B3LYP run on (001)-oriented orthorhombic YSc2N3 surface in Cmcm, No. 63, 9.3 Å film finished: computed lowest direct bandgap = 1.697 eV
PBE run on Fe2Ni in P-3m1, (0001) surface, 7.4 Å film finished: ⟨dNN⟩ = 2.375 Å, distance between the top and bottom atomic planes of the slab = 6.284 Å, minimum interatomic distance = 2.311 Å